Computed values

Compound, Space group, Method, Density of states within about 0.2 eV of the Fermi energy [states/eV per atom], Direction-averaged Drude plasma frequency [eV], Orientation-averaged ρλ product [10⁻¹⁶ Ω m²]
CuAsTe, Pmn2₁, r2SCAN, 0.401, 4.092, 17.72